Calculated properties

When O on Pt–Pd–Pt(111) under +4% strain is calculated with RPA (GPAW, free layers: 2, layers: 4), the energy of adsorption of additional oxygen from 1/2 up to 1 monolayer coverage is -0.12 eV.
We ran HSE06 (VASP, free layers: 2, layers: 4) on O on 2 ML Cu/Ni(111) under +3% strain and found that its energy of adsorption of additional oxygen from 1/2 up to 1 monolayer coverage is 1.79 eV.